Calculated properties

polar orthorhombic (Pca21) HfO2 with Ce on 6.25% of the cation sites, (111) film at +1% biaxial strain, one quasi-random Hf30Ce2O64 cell
functional: r²SCAN
remark: not checked against measurements
lattice constant a: 5.290 Å
lattice constant b: 5.082 Å
lattice constant c: 5.108 Å

perovskite SrTiO3 with 1 Ba for Sr in 4 formula units, (110) film at -2% biaxial strain, space group Pmm2, pseudocubic axes a ≤ b
functional: r2SCAN+rVV10
remark: not checked against measurements; for one orientation of the dopants; its symmetry isn't settled
lattice constant a: 3.912 Å
lattice constant b: 3.912 Å
lattice constant c: 3.846 Å
volume per formula unit: 58.82 Å³
mean bond angle at the anions that join octahedra: 175.5 degrees
largest deviation of a cell angle from 90°: 1.9 degrees

wurtzite AlN co-doped with Mg (16.7% of cation sites) and Ti (16.7% of cation sites), (0001) film, -1% biaxial strain, one Al₃₂Mg₈Ti₈N₄₈ SQS
functional: PBEsol
remark: not checked against measurements
lattice constant a: 3.161 Å
lattice constant c: 5.054 Å

rutile TiO₂ with 2 Ti replaced by In and 2 by Sb in a supercell of 8 formula units, minimum-energy configuration among those sampled, fully optimized, C2/m symmetry, axes as in undistorted rutile, ordered a ≤ b
functional: r2SCAN+rVV10
remark: not checked against measurements
lattice constant a: 4.671 Å
lattice constant b: 4.671 Å
lattice constant c: 3.088 Å
volume per formula unit: 33.69 Å³
largest deviation of a cell angle from 90°: 0.6 degrees

Hf₀.₅Zr₀.₅O₂ (Pca2₁) doped with Ti at 9.38% of the cation sublattice, stress-free, Zr₁₅Hf₁₄Ti₃O₆₄ SQS supercell, one configuration
functional: PBEsol
remark: not checked against measurements
lattice constant a: 5.241 Å
lattice constant b: 5.005 Å
lattice constant c: 5.039 Å

ZrO₂ (Pca2₁) doped with Ti at 6.25% of the cation sublattice, (001) film, 0% biaxial strain, one Zr₃₀Ti₂O₆₄ SQS
functional: PBEsol
remark: not checked against measurements
lattice constant a: 5.249 Å
lattice constant b: 5.030 Å
lattice constant c: 5.056 Å

layered hexagonal phase of Al₀.₆₇Sc₀.₃₃N with a gallium cation fraction of 8.33%, constrained to stay flat, epitaxially strained to the (0001) plane of the wurtzite phase at -3% biaxial strain, single Al₂₈Sc₁₆Ga₄N₄₈ SQS
functional: r²SCAN
remark: not checked against measurements
lattice constant a: 3.170 Å
lattice constant c: 4.773 Å

Hf-substituted wurtzite AlN (cation-site fraction 12.5%) with compensating cation vacancies (cation-site fraction 4.17%), stress-free, Al₄₀Hf₆N₄₈ SQS supercell, one configuration
functional: PBEsol
remark: not checked against measurements
lattice constant a: 3.189 Å
lattice constant c: 4.953 Å

polar orthorhombic (Pca21) ZrO₂ with Ba on 3.12% of the cation sites and compensating vacancies on 1.56% of the O sites, (111) film, -1% biaxial strain, one Zr₃₁BaO₆₃ SQS
functional: LDA
remark: not checked against measurements
lattice constant a: 5.210 Å
lattice constant b: 4.999 Å
lattice constant c: 5.034 Å

polar orthorhombic (Pca21) ZrO₂ with Cr on 6.25% of the cation sites and compensating vacancies on 1.56% of the O sites, stress-free, Zr₃₀Cr₂O₆₃ SQS supercell, one configuration
functional: r2SCAN+rVV10
remark: not checked against measurements
lattice constant a: 5.261 Å
lattice constant b: 5.052 Å
lattice constant c: 5.066 Å

layered hexagonal phase of GaN with a boron cation fraction of 8.33%, constrained to stay flat, epitaxially strained to the (0001) plane of the wurtzite phase at -1% biaxial strain, single Ga₄₄B₄N₄₈ SQS
functional: r2SCAN+rVV10
remark: not checked against measurements
lattice constant a: 3.094 Å
lattice constant c: 5.331 Å

layered hexagonal phase of Zn₀.₆₇Mg₀.₃₃O with a beryllium cation fraction of 16.7%, constrained to stay flat, stress-free, Zn₂₄Mg₁₆Be₈O₄₈ SQS supercell, one configuration
functional: PBEsol
remark: not checked against measurements
lattice constant a: 3.307 Å
lattice constant c: 4.452 Å